Formula	Case	Theory	Remark	E(+3/+1) − E_V in terms of the 4H-SiC valence band edge [eV]	E(+2/+1) − E_V in terms of the 4H-SiC valence band edge [eV]
near-interface H-decorated C_Si defect in the polar-face SiO2/4H-SiC stack	distance from interface 1 0.8 Å, within 4H-SiC, (0001) Si-face in contact with SiO2	TASK	one site in one model; one charge is only metastable; the passivant doesn't stay bonded at the defect; includes a wider rearrangement of the stack; its depth differs with its charge; the same calculation in HSE06 missed its lab check	-0.52	-1.67